DFT results

formula  space group  method  remark  relative energy vs. the wurtzite polymorph [meV/atom]
CdS  P63/mmc  PBE  doubtful: it includes the strain energy of another functional's geometry  175.4
BeO  Fm-3m  PET-OMAD-S (machine-learned potential)  -  427.0